DFT results

When the etch step (*O)2Si(OH)2 + HF(g) → (*O)SiF(OH)2 + *OH (HF breaking the Si-O back bond) on hydroxylated α-quartz SiO2(0001) surface with a geminal silanol density of 9.7 OH/nm² (cell area 1.44 nm²) is calculated with transition-state theory on RPBE//r²SCAN+rVV10 (remark: r2SCAN+rVV10 missed its lab check on barriers), the log10 of the gas-surface reaction rate per open site in s⁻¹ at 1 Torr and 25 °C, gas phase as the initial state is -22.4, the log10 of the gas-surface reaction rate per open site in s⁻¹ at 1 Torr and 250 °C, gas phase as the initial state is -11.8, the log10 of the gas-surface reaction rate per open site in s⁻¹ at 1 Torr and 600 °C, gas phase as the initial state is -6.1, the log10 of the rate constant (s⁻¹) from the adsorbed state at 25 °C is -16.3 and the log10 of the rate constant (s⁻¹) from the adsorbed state at 250 °C is -3.9. We ran transition-state theory on r²SCAN+rVV10 on the reaction SiHCl3(g) → SiHCl2* + Cl* (dissociative adsorption; the two halves go to the two atoms of one dimer) at whichever two nearby dimer atoms give the lowest path (bare Si and bare Si) on Si(001)-2×1, clean, simulated with four surface dimers per cell (surface supercell of 1.18 nm²) (remark: this method missed its lab check on barriers) and found that its common logarithm of the barrier-crossing frequency per free site, in s⁻¹, from the gas at 1 Torr and 400 °C is 2.4, its common logarithm of the barrier-crossing frequency per free site, in s⁻¹, from the gas at 1 Torr and 600 °C is 2.2, its common logarithm of the barrier-crossing frequency per free site, in s⁻¹, from the gas at 1 Torr and 800 °C is 2.0, its common logarithm of the barrier-crossing frequency per free site, in s⁻¹, from the gas at 1 Torr and 1000 °C is 2.0, its log10 of the rate constant in s⁻¹ from the adsorbed state at 400 °C is 10.8 and its log10 of the rate constant in s⁻¹ from the adsorbed state at 600 °C is 11.0.